tetragonal BaScGe (space group P4/nmm) | r2SCAN | ρ × λ (worst axis) 47.5 ×10⁻¹⁶ Ω m² | transport spin polarization Pt 29 %
tetragonal ZrCrB (space group P4/nmm) | r2SCAN | ρ × λ (worst axis) 27.8 ×10⁻¹⁶ Ω m²
orthorhombic Zr6In5Ga (space group Immm) | r2SCAN | ρ × λ (worst axis) 21.6 ×10⁻¹⁶ Ω m²
tetragonal YPd8Ga4 (space group I4/mmm) | r2SCAN | ρ × λ (worst axis) 14.4 ×10⁻¹⁶ Ω m²
tetragonal V5Ru2Rh (space group I4/mmm) | r2SCAN | ρ × λ (worst axis) 10.4 ×10⁻¹⁶ Ω m² | transport spin polarization Pt 12 %
hexagonal La6PdAl2 (space group P-62m) | r2SCAN | ρ × λ (worst axis) 49.4 ×10⁻¹⁶ Ω m²
rhombohedral Co2RhIr3 (space group R-3m) | r2SCAN | ρ × λ (worst axis) 14.1 ×10⁻¹⁶ Ω m²
orthorhombic ScNbSb (space group Pnma) | r2SCAN | ρ × λ (worst axis) 41.2 ×10⁻¹⁶ Ω m²